* Si(111), with one H on each top Si atom, reaction Si-H* + HfCl4 → Si-HfCl3* + HCl (ligand exchange on a hydrogen-ended surface), surface supercell of 1.15 nm²: transition-state theory on rev-vdW-DF2//r²SCAN+rVV10 (remark: not checked against measurements) log10(rate/s⁻¹) per free site from the gas at 1 Torr, 100 °C -21.2, log10(rate/s⁻¹) per free site from the gas at 1 Torr, 200 °C -16.4, log10(rate/s⁻¹) per free site from the gas at 1 Torr, 300 °C -13.3, log10(rate/s⁻¹) per free site from the gas at 1 Torr, 400 °C -11.0, log10 k_ads→TS (k in s⁻¹) at 100 °C -13.8, log10 k_ads→TS (k in s⁻¹) at 200 °C -8.2
* amorphous Al2O3 with 7.2 F per nm², etch step *AlF2 + HCl(g) → *AlF2-Cl + H (on 1 O) (HCl splitting its H-Cl bond), at a site with one Al that starts bonded to F at 1.65, F at 1.72, O at 1.79 and O at 1.82 Å, 1.11 nm² cell: transition-state theory on HSE06-D3(BJ)//r²SCAN+rVV10 (remark: not checked against measurements; one patch of a glass that a learned potential made; one site of one small amorphous model; the surface is metastable, as it has a lower form) log10(r/s⁻¹) for barrier crossing per vacant site from the gas at 1 Torr and 250 °C 0.1, log10(r/s⁻¹) for barrier crossing per vacant site from the gas at 1 Torr and 600 °C 1.1, log10 of the elementary-step rate constant in s⁻¹ from the adsorbed state at T = 25 °C -2.3, log10 of the elementary-step rate constant in s⁻¹ from the adsorbed state at T = 250 °C 4.0, log10 of the elementary-step rate constant in s⁻¹ from the adsorbed state at T = 600 °C 7.4
* a-SiO2 (4.1 Si-CH3/nm²), etch step (*O)2Si(CH3)2 + H2O(g) → (*O)2Si(CH3)(OH) + CH4(g) (H2O replacing CH3), attack on the 1.85 Å bond of the Si with pre-reaction bonds to O (1.64, 1.65 Å) and C (1.84, 1.85 Å), in a cell of 1.45 nm²: transition-state theory on rev-vdW-DF2//r²SCAN+rVV10 (remark: r2SCAN+rVV10 missed its lab check on barriers; may include the release of crowding strain; one patch of a glass that a learned potential made; one site of one small amorphous model) log10(r/s⁻¹) for barrier crossing per vacant site from the gas at 1 Torr and 25 °C -27.3, log10(r/s⁻¹) for barrier crossing per vacant site from the gas at 1 Torr and 250 °C -14.8, log10(r/s⁻¹) for barrier crossing per vacant site from the gas at 1 Torr and 600 °C -7.9, log10 of the elementary-step rate constant in s⁻¹ from the adsorbed state at T = 25 °C -23.0, log10 of the elementary-step rate constant in s⁻¹ from the adsorbed state at T = 250 °C -8.5, log10 of the elementary-step rate constant in s⁻¹ from the adsorbed state at T = 600 °C -0.9
* Si0.5Ge0.5(100)-(2×1), with one H on each dimer atom, etch step (*GeH)(*Si)2SiH + HF(g) → (*GeH)(*Si)SiHF + *SiH (HF breaking the Si-Si back bond), at the Si that starts bonded to H at 1.49, Si at 2.35, Si at 2.36 and Ge at 2.46 Å, whose 2.36 Å bond breaks, 1.22 nm² cell: transition-state theory on rev-vdW-DF2//r²SCAN+rVV10 (remark: r2SCAN+rVV10 missed its lab check on barriers; one random arrangement of the alloy) log10(r/s⁻¹) for barrier crossing per vacant site from the gas at 1 Torr and 25 °C -16.5, log10(r/s⁻¹) for barrier crossing per vacant site from the gas at 1 Torr and 250 °C -8.0, log10(r/s⁻¹) for barrier crossing per vacant site from the gas at 1 Torr and 600 °C -3.3, log10 of the elementary-step rate constant in s⁻¹ from the adsorbed state at T = 25 °C -10.8, log10 of the elementary-step rate constant in s⁻¹ from the adsorbed state at T = 250 °C -1.0
* H-terminated GaN(0001), reaction InCH3(g) + H* → InH(CH3)* (insertion in a surface bond) at a surface Ga atom, H adatoms at 0.75 per surface atom, 1.05 nm² cell: transition-state theory on rev-vdW-DF2//r²SCAN+rVV10 (remark: not checked against measurements) log10(rate/s⁻¹) per free site from the gas at 1 Torr, 700 °C 3.8, log10(rate/s⁻¹) per free site from the gas at 1 Torr, 900 °C 3.6, log10(rate/s⁻¹) per free site from the gas at 1 Torr, 1100 °C 3.5, log10 k_ads→TS (k in s⁻¹) at 700 °C 5.0, log10 k_ads→TS (k in s⁻¹) at 900 °C 6.3, log10 k_ads→TS (k in s⁻¹) at 1100 °C 7.3
* β-Si3N4(0001) with surface densities of 6.0 NH2/nm² and 6.0 NH/nm², etch step (*N)2(*NH)Si(NH2) + HI(g) → (*N)2(*NH)SiI + NH3(g) (HI replacing NH2), cell area 1.50 nm²: transition-state theory on RPBE//r²SCAN+rVV10 (remark: r2SCAN+rVV10 missed its lab check on barriers; a higher saddle may lie on the way; the saddle covers only a later part of the step; the saddle may be that of another motion) log10(rate/s⁻¹) per free site, from the gas at 1 Torr and 25 °C -17.8, log10(rate/s⁻¹) per free site, from the gas at 1 Torr and 250 °C -8.8, log10(rate/s⁻¹) per free site, from the gas at 1 Torr and 600 °C -3.9, log10(k [s⁻¹]) from the initial minimum at 25 °C -17.5, log10(k [s⁻¹]) from the initial minimum at 250 °C -4.0, log10(k [s⁻¹]) from the initial minimum at 600 °C 3.2
* bare Ge(100) slab with p(2×2) buckled dimer rows, etch step CCl4(g) → CCl3 (on 1 Ge) + Cl (on 1 Ge) (CCl4 breaking its C-Cl bond), cell area 1.28 nm²: transition-state theory on RPBE//r²SCAN+rVV10 (remark: not checked against measurements) log10(rate/s⁻¹) per free site, from the gas at 1 Torr and 25 °C -4.2, log10(rate/s⁻¹) per free site, from the gas at 1 Torr and 250 °C -1.4, log10(rate/s⁻¹) per free site, from the gas at 1 Torr and 600 °C 0.3
* clean Ge0.875Sn0.125(001)-(2×1) surface of a layer commensurate with the germanium lattice (−1.9% in-plane strain), reaction PH3(g) → PH2* + H* (dissociative adsorption) at the two atoms of one dimer (bare Ge and bare Ge), surface supercell of 2.56 nm²: transition-state theory on RPBE//r²SCAN+rVV10 (remark: r2SCAN+rVV10 missed its lab check on barriers; one random arrangement of the alloy) log10(rate/s⁻¹) per free site from the gas at 1 Torr, 300 °C -2.4, log10(rate/s⁻¹) per free site from the gas at 1 Torr, 400 °C -1.7, log10(rate/s⁻¹) per free site from the gas at 1 Torr, 500 °C -1.2, log10 k_ads→TS (k in s⁻¹) at 300 °C 5.2, log10 k_ads→TS (k in s⁻¹) at 400 °C 6.3, log10 k_ads→TS (k in s⁻¹) at 500 °C 7.1
* a-InGaZnO4 with 6.9 OH/nm², reaction O-GaMe2* + H2O → O-GaMe(OH)* + CH4 (co-reactant's ligand exchange; following O-H* + GaMe3 → O-GaMe2* + CH4; the grafted Ga is bonded to two O of the surface), surface supercell of 1.16 nm²: transition-state theory on RPBE//r²SCAN+rVV10 (remark: r2SCAN+rVV10 missed its lab check on barriers; a lower path may exist; one patch of a glass that a learned potential made; other bonds change too; the barrier may be largely the molecule's release from another site) log10(rate/s⁻¹) per free site from the gas at 1 Torr, 100 °C -13.2, log10(rate/s⁻¹) per free site from the gas at 1 Torr, 200 °C -10.1, log10(rate/s⁻¹) per free site from the gas at 1 Torr, 300 °C -8.0, log10(rate/s⁻¹) per free site from the gas at 1 Torr, 400 °C -6.6
* clean GaAs(001) beta2(2x4), reaction Al(CH3)3(g) → Al(CH3)2* + CH3* (dissociative adsorption) at the two atoms of one dimer (bare As and bare As), first-layer dimer, supercell area 2.55 nm²: transition-state theory on rev-vdW-DF2//r²SCAN+rVV10 (remark: r2SCAN+rVV10 missed its lab check on barriers; a higher saddle may lie on the way) log10(rate/s⁻¹) per free site from the gas at 1 Torr, 400 °C -5.8, log10(rate/s⁻¹) per free site from the gas at 1 Torr, 550 °C -4.6, log10(rate/s⁻¹) per free site from the gas at 1 Torr, 700 °C -3.7, log10 k_ads→TS (k in s⁻¹) at 400 °C 1.3, log10 k_ads→TS (k in s⁻¹) at 550 °C 3.5, log10 k_ads→TS (k in s⁻¹) at 700 °C 5.0
* H-covered Si(001)-2×1, with one C atom just under the site, reaction SiH4(g) + H* → SiH3* + H2(g) (exchange with a surface group; the molecule's Si atom gives one of its own H atoms to the leaving group, and takes the surface's) at a surface Si atom, 2.36 nm² cell: transition-state theory on rev-vdW-DF2//r²SCAN+rVV10 (remark: not checked against measurements) log10(rate/s⁻¹) per free site from the gas at 1 Torr, 400 °C -10.3, log10(rate/s⁻¹) per free site from the gas at 1 Torr, 600 °C -6.7, log10(rate/s⁻¹) per free site from the gas at 1 Torr, 800 °C -4.4, log10(rate/s⁻¹) per free site from the gas at 1 Torr, 1000 °C -2.8